Relaxed structures from a DFT study of these cases:
- bis(ethylcyclopentadienyl)ruthenium adsorbed on a full inhibitor layer of (dimethylamino)trimethylsilane (bound by SiMe3(NMe2) → SiC3H9* + C2H6N*; 1.2 per nm²) on W(110), with half a layer of O in threefold hollows (2×1)
- the reaction Ru(EtCp)2 → C14H17Ru* + H* (by C-H scission, on the surface's metal atoms; Ru(EtCp)2 = bis(ethylcyclopentadienyl)ruthenium) at a full inhibitor layer of (dimethylamino)trimethylsilane (bound by SiMe3(NMe2) → SiC3H9* + C2H6N*; 1.2 per nm²) on W(110), with half a layer of O in threefold hollows (2×1)
- the reaction [C2H6N]* + Ru(EtCp)2 → EtCp* + [C2H6N]Ru(EtCp) (Ru(EtCp)2 = bis(ethylcyclopentadienyl)ruthenium) at a full inhibitor layer of (dimethylamino)trimethylsilane (bound by SiMe3(NMe2) → SiC3H9* + C2H6N*; 1.2 per nm²) on W(110), with half a layer of O in threefold hollows (2×1)
- bis(ethylcyclopentadienyl)ruthenium adsorbed on a full inhibitor layer of (dimethylamino)trimethylsilane (bound by SiMe3(NMe2) → SiC3H9* + C2H6N*; 1.2 per nm²), less one molecule per cell, on W(110), with half a layer of O in threefold hollows (2×1)
- the reaction Ru(EtCp)2 → C14H17Ru* + H* (by C-H scission, on the surface's metal atoms; Ru(EtCp)2 = bis(ethylcyclopentadienyl)ruthenium) at a full inhibitor layer of (dimethylamino)trimethylsilane (bound by SiMe3(NMe2) → SiC3H9* + C2H6N*; 1.2 per nm²), less one molecule per cell, on W(110), with half a layer of O in threefold hollows (2×1)

They can include metastable forms and reference structures, such as a clean host or a free molecule. Learned potentials proposed many of the starting structures, and made any amorphous part.

A slab (C24H48N2O12RuSi2W96), relaxed in r2SCAN+rVV10 with the first 48 atoms held:
185
Lattice="13.7798 0 0 -3.9889 12.308 0 0 0 30" pbc="T T F"
W 4.714 0.513 6
W 11.604 0.513 6
W 0.363 1.538 6
W 7.253 1.538 6
W 2.901 2.564 6
W 9.791 2.564 6
W 5.439 3.59 6
W 12.329 3.59 6
W 1.088 4.615 6
W 7.978 4.615 6
W 3.626 5.641 6
W 10.516 5.641 6
W -0.725 6.667 6
W 6.165 6.667 6
W 1.813 7.692 6
W 8.703 7.692 6
W -2.538 8.718 6
W 4.351 8.718 6
W 0 9.744 6
W 6.89 9.744 6
W 2.538 10.77 6
W 9.428 10.77 6
W -1.813 11.795 6
W 5.077 11.795 6
W 0 0 8.235
W 6.89 0 8.235
W 2.538 1.026 8.235
W 9.428 1.026 8.235
W 5.077 2.051 8.235
W 11.967 2.051 8.235
W 0.725 3.077 8.235
W 7.615 3.077 8.235
W 3.264 4.103 8.235
W 10.154 4.103 8.235
W -1.088 5.128 8.235
W 5.802 5.128 8.235
W 1.45 6.154 8.235
W 8.34 6.154 8.235
W 3.989 7.18 8.235
W 10.879 7.18 8.235
W -0.363 8.205 8.235
W 6.527 8.205 8.235
W 2.176 9.231 8.235
W 9.066 9.231 8.235
W -2.176 10.257 8.235
W 4.714 10.257 8.235
W 0.363 11.282 8.235
W 7.253 11.282 8.235
W 11.588 0.514 10.449
W 1.075 4.615 10.446
W 7.956 4.621 10.447
W -0.742 6.667 10.446
W 4.692 0.524 10.465
W 0.366 1.54 10.493
W 7.232 1.554 10.505
W 2.906 2.564 10.489
W 9.771 2.568 10.455
W 5.435 3.599 10.504
W 12.321 3.591 10.49
W 10.504 5.641 10.487
W 3.615 5.656 10.494
W 6.143 6.682 10.454
W 1.808 7.701 10.497
W 8.687 7.687 10.486
W -2.566 8.715 10.466
W 4.335 8.725 10.462
W 6.884 9.746 10.499
W -0.024 9.751 10.487
W 2.528 10.783 10.468
W 9.426 10.76 10.479
W -1.823 11.792 10.502
W 5.068 11.802 10.499
W 6.747 0.056 12.632
W 13.664 0.08 12.631
W 11.833 2.098 12.647
W 3.134 4.184 12.634
W 1.313 6.184 12.639
W 8.219 6.214 12.636
W -0.474 8.233 12.635
W 9.457 1.019 12.703
W 0.753 3.056 12.698
W 7.625 3.057 12.698
W 10.027 4.152 12.653
W -1.042 5.103 12.704
W 5.835 5.1 12.693
W 10.895 7.131 12.682
W 4.022 7.177 12.73
W 6.411 8.268 12.661
W 2.202 9.177 12.69
W 4.589 10.288 12.683
W 0.392 11.232 12.677
W 7.263 11.272 12.689
W 2.604 1.018 12.787
W 5.014 2.048 12.793
W 9.11 9.215 12.79
W -2.277 10.256 12.758
O 11.088 5.418 13.85
O 4.217 5.469 13.848
O 0.586 9.538 13.847
O 0.915 1.388 13.869
O -0.909 3.375 13.85
O 6.052 3.471 13.913
O 9.26 7.409 13.879
O 7.411 9.582 13.877
O -1.2 11.534 13.898
O 5.624 11.599 13.862
O 2.386 7.418 14.107
O 8.002 1.413 14.164
N 10.294 9.948 14.518
N 3.819 1.691 14.552
H 2.667 3.483 14.735
H 9.108 11.728 14.713
H -2.41 8.183 15.065
H 0.875 12.215 15.09
C 3.287 2.796 15.341
C 9.784 11.074 15.301
C 10.849 9.024 15.525
C 4.336 0.741 15.554
H 7.3 6.156 15.637
H 10.785 0.89 15.74
H 10.622 2.652 15.662
H -3.177 11.686 15.692
Si 8.379 1.526 15.83
H 4.092 3.381 15.797
H -0.217 7.156 15.818
Si 2.239 7.474 15.82
H 3.161 9.736 15.827
C 10.21 1.744 16.106
H 2.608 2.429 16.12
H 7.851 3.926 16.083
H 4.44 8.553 16.126
H 0.183 8.862 16.075
H -2.206 9.559 16.149
H 9.162 10.716 16.128
H 3.515 0.34 16.157
H 5.04 1.259 16.214
H 1.973 5.056 16.233
H 10.706 6.224 16.236
H 10.041 8.629 16.15
H 7.576 8.764 16.174
H 4.486 11.428 16.227
H 6.407 2.963 16.332
H -1.328 4.469 16.284
H 3.69 5.524 16.265
C 0.482 7.841 16.307
C 3.401 8.808 16.349
C 7.48 2.996 16.521
C 2.683 5.828 16.542
C 6.918 6.66 16.514
H 2.835 11.991 16.505
H 9.985 4.678 16.575
C 3.887 12.244 16.638
C 7.075 8.049 16.809
C 10.648 5.44 16.994
H 10.369 1.81 17.19
C 12.034 4.837 17.225
H 7.114 10.92 17.166
H 0.39 7.68 17.387
H 3.32 8.994 17.424
H 7.644 3.057 17.601
H 5.886 5.029 17.65
H -1.059 5.58 17.638
H 2.628 5.91 17.632
C 6.167 6.068 17.575
H 4.086 12.299 17.713
H 11.989 4.002 17.927
C 6.424 8.327 18.055
C 10.031 5.994 18.236
H 10.675 8.137 18.218
C 7.25 10.711 18.23
Ru 8.026 6.86 18.382
H 8.276 10.365 18.381
C 5.865 7.094 18.522
H 5.238 10.025 18.498
C 10.135 7.342 18.709
C 6.253 9.664 18.706
H 7.121 11.65 18.77
H 9.021 4.223 19.153
C 9.266 5.272 19.207
H 5.302 6.968 19.435
H 6.319 9.543 19.791
C 9.432 7.451 19.946
C 8.893 6.166 20.256
H 9.34 8.341 20.549
H 8.315 5.914 21.132

A slab (C24H48N2O12RuSi2W96), relaxed in r2SCAN+rVV10 with the first 48 atoms held:
185
Lattice="13.7798 0 0 -3.9889 12.308 0 0 0 30" pbc="T T F"
W 4.714 0.513 6
W 11.604 0.513 6
W 0.363 1.538 6
W 7.253 1.538 6
W 2.901 2.564 6
W 9.791 2.564 6
W 5.439 3.59 6
W 12.329 3.59 6
W 1.088 4.615 6
W 7.978 4.615 6
W 3.626 5.641 6
W 10.516 5.641 6
W -0.725 6.667 6
W 6.165 6.667 6
W 1.813 7.692 6
W 8.703 7.692 6
W -2.538 8.718 6
W 4.351 8.718 6
W 0 9.744 6
W 6.89 9.744 6
W 2.538 10.77 6
W 9.428 10.77 6
W -1.813 11.795 6
W 5.077 11.795 6
W 0 0 8.235
W 6.89 0 8.235
W 2.538 1.026 8.235
W 9.428 1.026 8.235
W 5.077 2.051 8.235
W 11.967 2.051 8.235
W 0.725 3.077 8.235
W 7.615 3.077 8.235
W 3.264 4.103 8.235
W 10.154 4.103 8.235
W -1.088 5.128 8.235
W 5.802 5.128 8.235
W 1.45 6.154 8.235
W 8.34 6.154 8.235
W 3.989 7.18 8.235
W 10.879 7.18 8.235
W -0.363 8.205 8.235
W 6.527 8.205 8.235
W 2.176 9.231 8.235
W 9.066 9.231 8.235
W -2.176 10.257 8.235
W 4.714 10.257 8.235
W 0.363 11.282 8.235
W 7.253 11.282 8.235
W 11.588 0.514 10.448
W 1.075 4.615 10.446
W 7.956 4.621 10.447
W -0.742 6.668 10.446
W 4.692 0.524 10.465
W 0.367 1.54 10.493
W 7.232 1.554 10.504
W 2.906 2.564 10.489
W 9.771 2.569 10.454
W 5.435 3.599 10.504
W 12.322 3.591 10.49
W 10.504 5.641 10.487
W 3.615 5.656 10.493
W 6.143 6.683 10.454
W 1.808 7.7 10.497
W 8.687 7.688 10.485
W -2.566 8.715 10.467
W 4.335 8.725 10.461
W 6.885 9.746 10.499
W -0.024 9.751 10.488
W 2.528 10.783 10.467
W 9.426 10.761 10.479
W -1.823 11.792 10.501
W 5.068 11.803 10.499
W 6.748 0.058 12.63
W 13.662 0.081 12.63
W 11.833 2.098 12.647
W 3.133 4.185 12.634
W 1.313 6.184 12.641
W 8.218 6.215 12.635
W -0.475 8.233 12.635
W 9.457 1.021 12.702
W 0.752 3.056 12.698
W 7.625 3.06 12.696
W 10.027 4.151 12.652
W -1.043 5.102 12.703
W 5.834 5.1 12.692
W 10.893 7.13 12.682
W 4.021 7.177 12.729
W 6.412 8.268 12.662
W 2.203 9.18 12.689
W 4.589 10.29 12.679
W 0.392 11.232 12.677
W 7.262 11.272 12.689
W 2.603 1.017 12.787
W 5.013 2.047 12.795
W 9.11 9.216 12.79
W -2.278 10.257 12.756
O -0.91 3.376 13.85
O 11.088 5.418 13.849
O 4.217 5.472 13.849
O 0.589 9.539 13.847
O 0.913 1.388 13.869
O 6.051 3.47 13.912
O 9.258 7.409 13.88
O 7.41 9.583 13.877
O -1.201 11.534 13.898
O 5.623 11.602 13.863
O 2.382 7.42 14.104
O 7.999 1.414 14.159
N 10.297 9.945 14.518
N 3.816 1.693 14.552
H 2.663 3.486 14.734
H 9.111 11.724 14.718
H -2.408 8.181 15.055
H 0.857 12.209 15.095
C 3.289 2.803 15.338
C 9.787 11.069 15.303
C -2.924 9.021 15.52
C 4.327 0.742 15.556
H 10.603 2.668 15.643
H 10.784 0.909 15.736
H 7.279 6.187 15.658
H -3.173 11.682 15.693
Si 8.373 1.527 15.826
H 4.099 3.391 15.781
H -0.223 7.233 15.803
Si 2.243 7.475 15.819
H 3.2 9.72 15.815
C 10.202 1.76 16.099
H 2.619 2.442 16.128
H 7.82 3.926 16.079
H 4.465 8.518 16.113
H 0.232 8.917 16.107
H -2.191 9.555 16.137
H 9.169 10.709 16.132
H 3.503 0.349 16.162
H 5.036 1.256 16.214
H 1.935 5.062 16.225
H 10.696 6.257 16.235
H 10.054 8.629 16.154
H 7.569 8.8 16.175
H -1.345 4.491 16.31
H 3.661 5.5 16.252
C 0.497 7.881 16.313
C 3.43 8.79 16.339
H 4.538 11.443 16.32
H 6.394 2.942 16.36
H 2.848 11.953 16.391
C 7.47 2.991 16.524
C 2.66 5.819 16.533
C 6.898 6.701 16.53
H 9.966 4.715 16.574
C 3.871 12.247 16.633
C 7.066 8.093 16.816
C 10.627 5.477 16.996
H 10.366 1.837 17.181
C 12.01 4.87 17.243
H 7.141 10.968 17.175
H 0.398 7.695 17.388
H 3.358 8.978 17.414
H 7.657 3.049 17.6
H 2.614 5.899 17.624
C 6.147 6.118 17.599
H 7.931 0.036 17.72
H 5.864 5.08 17.683
H -1.087 5.614 17.657
H 11.953 4.041 17.953
C 6.421 8.381 18.065
C 10.004 6.039 18.233
H 10.643 8.185 18.209
C 7.262 10.761 18.241
Ru 8.007 6.908 18.388
H 8.283 10.406 18.406
C 5.854 7.154 18.541
H 5.241 10.088 18.488
C 10.11 7.389 18.706
C 6.253 9.722 18.708
H 7.135 11.704 18.776
H 8.98 4.269 19.145
C 9.238 5.317 19.206
H 5.305 7.036 19.465
H 6.305 9.605 19.795
C 9.408 7.499 19.946
C 8.867 6.212 20.257
H 9.306 8.393 20.544
H 8.28 5.963 21.128

A slab (C24H48N2O12RuSi2W96), relaxed in r2SCAN+rVV10 with the first 48 atoms held:
185
Lattice="13.7798 0 0 -3.9889 12.308 0 0 0 30" pbc="T T F"
W 4.714 0.513 6
W 11.604 0.513 6
W 0.363 1.538 6
W 7.253 1.538 6
W 2.901 2.564 6
W 9.791 2.564 6
W 5.439 3.59 6
W 12.329 3.59 6
W 1.088 4.615 6
W 7.978 4.615 6
W 3.626 5.641 6
W 10.516 5.641 6
W -0.725 6.667 6
W 6.165 6.667 6
W 1.813 7.692 6
W 8.703 7.692 6
W -2.538 8.718 6
W 4.351 8.718 6
W 0 9.744 6
W 6.89 9.744 6
W 2.538 10.77 6
W 9.428 10.77 6
W -1.813 11.795 6
W 5.077 11.795 6
W 0 0 8.235
W 6.89 0 8.235
W 2.538 1.026 8.235
W 9.428 1.026 8.235
W 5.077 2.051 8.235
W 11.967 2.051 8.235
W 0.725 3.077 8.235
W 7.615 3.077 8.235
W 3.264 4.103 8.235
W 10.154 4.103 8.235
W -1.088 5.128 8.235
W 5.802 5.128 8.235
W 1.45 6.154 8.235
W 8.34 6.154 8.235
W 3.989 7.18 8.235
W 10.879 7.18 8.235
W -0.363 8.205 8.235
W 6.527 8.205 8.235
W 2.176 9.231 8.235
W 9.066 9.231 8.235
W -2.176 10.257 8.235
W 4.714 10.257 8.235
W 0.363 11.282 8.235
W 7.253 11.282 8.235
W 11.583 0.524 10.443
W 1.076 4.619 10.438
W -0.739 6.668 10.434
W 4.691 0.523 10.453
W 0.362 1.547 10.485
W 7.231 1.545 10.497
W 2.906 2.566 10.484
W 9.765 2.566 10.461
W 5.441 3.595 10.518
W 12.314 3.595 10.486
W 7.963 4.622 10.499
W 10.488 5.645 10.498
W 3.623 5.655 10.496
W 6.173 6.671 10.494
W 1.808 7.696 10.492
W 8.695 7.685 10.506
W -2.567 8.724 10.453
W 4.341 8.713 10.455
W 6.889 9.743 10.498
W -0.023 9.752 10.475
W 2.527 10.775 10.454
W 9.424 10.774 10.466
W -1.823 11.796 10.487
W 5.066 11.8 10.489
W 6.753 0.06 12.62
W 13.666 0.093 12.619
W 3.114 4.186 12.628
W 1.3 6.187 12.635
W -0.475 8.244 12.619
W 9.441 0.999 12.72
W 11.823 2.104 12.65
W 7.59 3.027 12.732
W 0.741 3.07 12.682
W 10.029 4.123 12.671
W -1.059 5.107 12.683
W 5.793 5.098 12.728
W 10.905 7.144 12.652
W 4.009 7.175 12.728
W 6.423 8.257 12.678
W 2.198 9.186 12.677
W -2.268 10.297 12.722
W 4.585 10.266 12.652
W 0.392 11.238 12.66
W 7.264 11.292 12.664
W 2.588 1.025 12.767
W 5.005 2.035 12.783
W 9.121 9.248 12.759
W 8.197 6.205 12.908
O -0.903 3.378 13.845
O 11.122 5.451 13.846
O 0.58 9.547 13.829
O 7.43 9.637 13.843
O 5.608 11.546 13.822
O 0.908 1.405 13.857
O 6.011 3.406 13.929
H 8.606 4.311 13.865
O 4.183 5.478 13.872
O 9.412 7.557 13.889
O -1.193 11.551 13.881
O 2.351 7.441 14.087
O 7.943 1.17 14.211
N 3.766 1.714 14.525
N 10.299 10.065 14.478
H 2.604 3.502 14.689
H 9.041 11.801 14.664
C 7.415 6.345 15.016
H -2.314 8.37 15.029
H 0.798 12.24 15.092
C 9.753 11.179 15.249
C 3.245 2.834 15.296
H 11.033 3.734 15.397
H 3.029 10.879 15.432
C 4.246 0.763 15.539
C -2.84 9.206 15.489
H 6.683 4.32 15.628
H 7.883 8.482 15.558
H -3.233 11.83 15.629
H 10.69 0.875 15.703
H 4.06 3.433 15.721
H 1.076 5.184 15.718
Si 2.218 7.399 15.798
Si 8.169 0.752 15.862
C 6.867 5.341 15.9
C 7.486 7.53 15.861
H 4.18 8.901 16.033
H 3.404 0.359 16.114
H 2.579 2.487 16.096
H 11.519 6.38 16.06
H 4.629 7.196 16.108
H -0.126 8.149 16.097
H -2.108 9.796 16.053
H 9.149 10.807 16.084
H 4.923 1.28 16.224
H 10.179 8.8 16.159
H 0.963 9.532 16.216
H 6.123 11.598 16.196
C 9.945 0.361 16.313
H 2.744 5.049 16.308
C 1.844 5.66 16.335
C 3.189 11.534 16.294
H 12.642 2.158 16.396
C 3.875 7.923 16.409
C 10.956 3.527 16.463
C 0.853 8.476 16.453
H 10.208 2.75 16.591
H 6.505 2.406 16.663
H 8.118 3.097 16.745
H 2.216 11.766 16.728
C 7.549 2.175 16.881
H -0.709 3.802 16.857
Ru 8.699 6.057 16.912
C 10.924 6.087 16.911
C 12.31 3.027 16.97
H 3.754 10.966 17.039
C 10.506 4.748 17.18
C 6.566 5.896 17.178
C 6.947 7.275 17.161
H 7.415 10.054 17.276
H 10.123 0.632 17.359
H 1.474 5.681 17.364
H 3.863 7.963 17.502
H 0.866 8.354 17.542
H 7.613 1.893 17.937
C 10.424 6.932 17.942
H 12.258 2.751 18.026
H 6.126 5.37 18.015
H 10.605 7.99 18.048
H 8.689 9.229 18.178
C 7.63 9.495 18.188
C 6.753 8.255 18.278
H 5.704 8.573 18.282
C 9.724 4.776 18.373
H 9.264 3.918 18.841
C 9.667 6.122 18.844
H 7.452 10.163 19.033
H 6.916 7.743 19.231
H 9.158 6.467 19.732

A slab (C19H33NO12RuSiW96), relaxed in r2SCAN+rVV10 with the first 48 atoms held:
163
Lattice="13.7798 0 0 -3.9889 12.308 0 0 0 27.5" pbc="T T F"
W 4.714 0.513 6
W 11.604 0.513 6
W 0.363 1.538 6
W 7.253 1.538 6
W 2.901 2.564 6
W 9.791 2.564 6
W 5.439 3.59 6
W 12.329 3.59 6
W 1.088 4.615 6
W 7.978 4.615 6
W 3.626 5.641 6
W 10.516 5.641 6
W -0.725 6.667 6
W 6.165 6.667 6
W 1.813 7.692 6
W 8.703 7.692 6
W -2.538 8.718 6
W 4.351 8.718 6
W 0 9.744 6
W 6.89 9.744 6
W 2.538 10.77 6
W 9.428 10.77 6
W -1.813 11.795 6
W 5.077 11.795 6
W 0 0 8.235
W 6.89 0 8.235
W 2.538 1.026 8.235
W 9.428 1.026 8.235
W 5.077 2.051 8.235
W 11.967 2.051 8.235
W 0.725 3.077 8.235
W 7.615 3.077 8.235
W 3.264 4.103 8.235
W 10.154 4.103 8.235
W -1.088 5.128 8.235
W 5.802 5.128 8.235
W 1.45 6.154 8.235
W 8.34 6.154 8.235
W 3.989 7.18 8.235
W 10.879 7.18 8.235
W -0.363 8.205 8.235
W 6.527 8.205 8.235
W 2.176 9.231 8.235
W 9.066 9.231 8.235
W -2.176 10.257 8.235
W 4.714 10.257 8.235
W 0.363 11.282 8.235
W 7.253 11.282 8.235
W -0.743 6.67 10.448
W 4.697 0.519 10.455
W 11.587 0.511 10.451
W 0.352 1.548 10.488
W 7.241 1.546 10.494
W 2.885 2.574 10.456
W 9.776 2.566 10.456
W 5.425 3.595 10.494
W 12.319 3.593 10.498
W 1.076 4.624 10.459
W 7.956 4.612 10.451
W 10.504 5.641 10.49
W 3.614 5.655 10.5
W 6.145 6.673 10.458
W 1.805 7.702 10.503
W 8.686 7.687 10.493
W -2.562 8.723 10.476
W 4.334 8.725 10.465
W 6.887 9.742 10.503
W -0.028 9.758 10.501
W 2.52 10.779 10.458
W 9.426 10.76 10.483
W -1.821 11.804 10.509
W 5.065 11.799 10.499
W 13.647 0.065 12.63
W 8.218 6.199 12.641
W -0.467 8.236 12.643
W 6.765 0.047 12.658
W 2.574 0.997 12.702
W 9.455 1.009 12.701
W 4.959 2.096 12.656
W 11.856 2.09 12.662
W 0.767 3.059 12.707
W 7.64 3.057 12.701
W 3.153 4.149 12.656
W 10.032 4.141 12.659
W -1.038 5.106 12.706
W 5.825 5.115 12.703
W 1.309 6.195 12.65
W 10.897 7.129 12.687
W 4.017 7.18 12.721
W 6.41 8.263 12.669
W 2.188 9.223 12.696
W 4.586 10.302 12.672
W 0.378 11.262 12.711
W 7.269 11.259 12.698
W 9.122 9.215 12.807
W -2.278 10.257 12.792
O 0.938 1.367 13.844
O 5.991 3.401 13.85
O 11.089 5.426 13.849
O 7.804 1.34 13.853
O -0.899 3.387 13.854
O 4.175 5.444 13.853
O 9.251 7.399 13.874
O 0.55 9.544 13.864
O 7.409 9.56 13.884
O -1.217 11.647 13.914
O 5.629 11.608 13.859
O 2.437 7.5 14.095
N 10.325 9.903 14.552
H 9.167 11.701 14.74
H -2.426 8.1 15.081
H 11.255 1.313 15.282
C 9.798 11.019 15.341
H 9.326 3.757 15.445
C -2.885 8.972 15.548
Si 2.423 7.576 15.823
H 2.948 10.003 15.826
H -3.174 11.61 15.783
H -0.046 2.088 16.049
H 6.957 3.358 16.033
H 1.04 5.516 16.034
H 0.029 6.966 15.953
H 4.885 7.427 16.021
H 8.631 5.221 16.102
H -2.11 9.49 16.124
H 9.126 10.661 16.13
H 11.722 5.128 16.226
H 10.112 8.622 16.228
H 1.24 9.737 16.176
H 6.393 10.505 16.176
C 11.689 1.201 16.27
H 4.152 5.844 16.29
C 2.243 9.35 16.349
C 8.925 4.197 16.371
C 0.962 6.56 16.354
H 9.095 0.312 16.532
C 4.031 6.911 16.47
C 12.995 1.615 16.677
C 7.705 3.41 16.824
H 7.982 2.389 17.096
H 4.94 10.186 17.126
C 5.902 10.703 17.13
C 11.341 4.775 17.174
C 5.713 12.209 17.345
C 11.019 0.606 17.385
C 10.022 4.259 17.388
H 0.885 6.571 17.445
H 2.466 9.418 17.419
H 4.069 7.094 17.548
H 7.24 3.879 17.695
Ru 11.514 2.705 17.82
H 6.514 10.272 17.926
C 13.14 1.275 18.058
H 9.158 0.08 18.277
C 12.051 4.725 18.412
C 11.925 0.661 18.493
H -0.709 5.039 18.573
H 0.232 1.459 18.667
C 9.931 3.887 18.767
H 9.063 3.465 19.249
C 11.179 4.172 19.398
H 11.722 0.291 19.487
H 11.418 4.006 20.437

A slab (C19H33NO12RuSiW96), relaxed in r2SCAN+rVV10 with the first 48 atoms held:
163
Lattice="13.7798 0 0 -3.9889 12.308 0 0 0 27.5" pbc="T T F"
W 4.714 0.513 6
W 11.604 0.513 6
W 0.363 1.538 6
W 7.253 1.538 6
W 2.901 2.564 6
W 9.791 2.564 6
W 5.439 3.59 6
W 12.329 3.59 6
W 1.088 4.615 6
W 7.978 4.615 6
W 3.626 5.641 6
W 10.516 5.641 6
W -0.725 6.667 6
W 6.165 6.667 6
W 1.813 7.692 6
W 8.703 7.692 6
W -2.538 8.718 6
W 4.351 8.718 6
W 0 9.744 6
W 6.89 9.744 6
W 2.538 10.77 6
W 9.428 10.77 6
W -1.813 11.795 6
W 5.077 11.795 6
W 0 0 8.235
W 6.89 0 8.235
W 2.538 1.026 8.235
W 9.428 1.026 8.235
W 5.077 2.051 8.235
W 11.967 2.051 8.235
W 0.725 3.077 8.235
W 7.615 3.077 8.235
W 3.264 4.103 8.235
W 10.154 4.103 8.235
W -1.088 5.128 8.235
W 5.802 5.128 8.235
W 1.45 6.154 8.235
W 8.34 6.154 8.235
W 3.989 7.18 8.235
W 10.879 7.18 8.235
W -0.363 8.205 8.235
W 6.527 8.205 8.235
W 2.176 9.231 8.235
W 9.066 9.231 8.235
W -2.176 10.257 8.235
W 4.714 10.257 8.235
W 0.363 11.282 8.235
W 7.253 11.282 8.235
W -0.743 6.671 10.448
W 4.697 0.519 10.456
W 11.587 0.511 10.451
W 0.353 1.548 10.488
W 7.241 1.546 10.495
W 2.886 2.574 10.456
W 9.776 2.565 10.455
W 5.426 3.595 10.495
W 12.319 3.593 10.498
W 1.076 4.623 10.458
W 7.957 4.612 10.451
W 10.504 5.641 10.49
W 3.614 5.654 10.5
W 6.145 6.673 10.458
W 1.805 7.701 10.503
W 8.686 7.687 10.493
W -2.562 8.723 10.477
W 4.334 8.725 10.465
W 6.887 9.742 10.503
W -0.028 9.758 10.502
W 2.52 10.778 10.457
W 9.427 10.761 10.483
W -1.821 11.804 10.511
W 5.065 11.799 10.499
W 13.647 0.066 12.63
W 1.311 6.194 12.648
W 8.219 6.2 12.64
W -0.468 8.237 12.644
W 6.766 0.045 12.658
W 2.575 0.998 12.703
W 9.455 1.007 12.701
W 4.961 2.096 12.659
W 11.856 2.09 12.661
W 0.768 3.061 12.705
W 7.643 3.057 12.702
W 3.155 4.149 12.656
W 10.034 4.142 12.657
W -1.039 5.108 12.705
W 5.827 5.114 12.701
W 10.898 7.132 12.687
W 4.019 7.179 12.724
W 6.411 8.262 12.67
W 2.186 9.221 12.694
W 4.584 10.301 12.672
W 0.378 11.262 12.711
W 7.268 11.26 12.697
W 9.121 9.218 12.806
W -2.278 10.259 12.795
O 0.938 1.37 13.843
O -0.9 3.388 13.849
O 7.805 1.337 13.851
O 5.998 3.398 13.853
O 4.182 5.444 13.852
O 11.088 5.425 13.85
O 9.254 7.403 13.874
O 0.555 9.545 13.87
O 7.408 9.561 13.883
O -1.216 11.647 13.915
O 5.628 11.605 13.86
O 2.429 7.487 14.093
N 10.316 9.919 14.553
H 9.152 11.716 14.731
H -2.458 8.109 15.095
H 11.175 1.287 15.299
C 9.793 11.044 15.334
H 9.047 3.829 15.418
C -2.899 8.994 15.556
H 6.874 5.066 15.734
Si 2.344 7.595 15.815
H 3.439 9.818 15.846
H -3.178 11.644 15.761
H -0.13 7.518 15.852
H -0.185 2.307 15.961
H 0.542 5.886 15.998
H 1.686 9.986 16.01
H 8.267 6.094 16.118
H -2.113 9.507 16.12
H 9.13 10.693 16.132
H 4.699 6.932 16.211
H 10.098 8.663 16.245
H 6.529 10.453 16.183
C 11.656 1.23 16.269
H 11.306 5.209 16.274
H 3.636 5.53 16.328
C 0.676 6.93 16.297
C 2.544 9.378 16.296
C 8.622 3.972 16.424
C 7.713 5.202 16.422
C 12.93 1.775 16.621
H 8.039 3.07 16.637
C 3.719 6.593 16.556
H 9.137 0.149 16.703
C 10.976 4.786 17.212
C 6.149 10.603 17.196
H 5.251 9.994 17.312
C 11.09 0.591 17.419
C 9.731 4.107 17.414
H 7.303 5.382 17.419
H 0.565 6.982 17.384
H 2.664 9.438 17.383
C 5.85 12.084 17.455
H 3.686 6.72 17.642
Ru 11.381 2.726 17.815
H 6.898 10.232 17.9
C 13.161 1.472 17.997
C 11.691 4.79 18.448
H 5.369 12.201 18.431
C 12.031 0.749 18.487
H 0.257 1.745 18.565
H -1.117 5.226 18.618
C 9.685 3.699 18.785
H 8.867 3.172 19.252
C 10.892 4.117 19.423
H 11.905 0.373 19.492
H 11.151 3.962 20.459
